Calculated properties

Formula & Space group & Case & Functional & Result \\
\hline
cubic Ba2 Ga1 Nb1 O6 & Fm-3m, No. 225 & K incorporated on the Ba sublattice & the study of a defect (r2SCAN, against HSE06's band edges, with one trapped carrier's self-interaction removed) & E_f(defect) at EF = (EV + EC)/2 for the most favorable chemical potentials 0.02 eV \\
orthorhombic Al1 Ru6 Si2 Ti3 & Fddd, No. 70 & (001)-oriented surface & r2SCAN & workfunction 4.48 eV \\
β-PbO & Pbcm & - & r2SCAN+rVV10 & theoretical monolayer Eg,dir − Eg 0.09 eV; single-layer E_vac − E_VBM (E_vac − EF for a metal) 5.06 eV; vacuum level difference across the freestanding monolayer 0.00 eV; theoretical bulk-to-monolayer band-gap widening 0.72 eV; net magnetic moment per unit area of a freestanding monolayer 0 μB per nm² \\
rhombohedral CsGeCl3 & R3m & - & r2SCAN+rVV10 & B0 15 GPa \\